Simulation summary

Q: What does HSE give for KBeInCl4 (P21/m)?
A: The calculated band gap Eg is 4.8 eV.

Q: What does r2SCAN+rVV10 give for Sr3S2I2 (C2/m)?
A: The first-neighbor distance r(Sr–S) is 2.93 Å and the first-neighbor distance r(Sr–I) is 3.35 Å.

Task: estimate the r²SCAN result for ScMg5 (Cmmm).
Answer: bulk modulus B 43 GPa

Task: estimate the r2SCAN+rVV10 result for NbNi2Te3 (P2_1/m).
Answer: number of 3d electrons per nickel atom in filled states 8.9, centroid of the occupied Ni 3d PDOS (EF = 0) -1.91 eV, number of 4d electrons per niobium atom in filled states 4.4, centroid of the occupied Nb 4d PDOS (EF = 0) -2.69 eV, number of 5s electrons per tellurium atom in filled states 1.8 and centroid of the occupied Te 5s PDOS (EF = 0) -11.61 eV

Q: What does r2SCAN+U+rVV10 give for Rb2NaCuBr5 (Cmc2_1)?
A: The first-neighbor distance r(Cu–Br) is 2.35 Å, the first-neighbor distance r(Na–Br) is 2.86 Å and the first-neighbor distance r(Rb–Br) is 3.30 Å.

Task: estimate the r²SCAN result for BaCrNiAs2 (I-4m2).
Answer: calculated band gap Eg 0.0 eV

Q: What does r²SCAN give for Sr2Pt4Ga3Bi (P-4m2)?
A: The ⟨V_Bader⟩(Sr) is 18.3 Å³, the ⟨V_Bader⟩(Pt) is 26.3 Å³, the ⟨V_Bader⟩(Ga) is 15.3 Å³ and the ⟨V_Bader⟩(Bi) is 23.9 Å³.

Task: estimate the r²SCAN result for MgPdIn (I4mm).
Answer: plasma frequency 6.30 eV, root-mean-square Fermi velocity 10.0 ×10⁵ m/s, product of resistivity and mean free path 12.7 ×10⁻¹⁶ Ω m², plasma frequency along the direction where it is lowest 5.16 eV, maximum Drude plasma frequency 6.80 eV and figure of merit ρλ along the optimal transport axis 11.1 ×10⁻¹⁶ Ω m²

Task: estimate the r²SCAN result for ScHf2Zr3N6 (C2/m).
Answer: bulk modulus B 261 GPa

Task: estimate the r²SCAN result for CuAuS (Cmcm).
Answer: me* (DOS) 0.48 m₀, effective density of states in the conduction band at 300 K 8.2e+18 per cm³, energy separation to the next conduction band 0.92 eV, effective mass of a hole (m*h) 1.1 m₀, density of states effective mass of holes 4.7 m₀ and hole effective density of states (Nv) at 300 K 2.6e+20 per cm³

Task: estimate the r²SCAN result for MgMnNi4 (F-43m).
Answer: small-sphere absorption in water over the 400–700 nm range 19 μm²/μm³ and small-sphere absorption in water over the 700–1350 nm range 4.2 μm²/μm³

Task: estimate the r2SCAN+rVV10 result for 121Sb Mössbauer spectroscopy of Na2LiInSb2 (Ibam).
Answer: δ(Sb) relative to InSb 0.48 mm/s, Sb quadrupole coupling constant 10.07 mm/s, EFG tensor eigenvalue Vzz for Sb -23.0 ×10²¹ V/m² and EFG asymmetry parameter η at the Sb site 0.13

Q: What does r2SCAN shifted to the HSE06 gap give for CaCF (C2/m)?
A: The direct absorption edge (α = 1 μm⁻¹) is 4.68 eV, the calculated absorption onset relative to the band gap is 0.21 eV, the direct absorption edge (α = 10 μm⁻¹) is 4.95 eV, the optical absorption coefficient for vertical transitions at a wavelength of 589 nm is 0.00 per μm and the ideal solar cell efficiency for a 0.5 μm thick absorber with direct absorption only is 0.0 %.

Q: What does r²SCAN give for FeAl (iron monoaluminide) (P4/mmm)?
A: The ε′(633 nm) is 2.7 and the ε2 at 633 nm is 14.

Task: estimate the r²SCAN result for Ta5W4Zn (P4/mmm).
Answer: bulk modulus B 234 GPa

Task: estimate the r²SCAN result for CaSc2HfO6 (R3).
Answer: bulk-to-shear modulus ratio 2.14, speed of sound (longitudinal) 7.05 km s⁻¹, transverse speed of sound 3.78 km s⁻¹, mean acoustic wave velocity 4.22 km s⁻¹, Debye temperature θD 543 K and lower limit of lattice thermal conductivity 1.5 W/m-K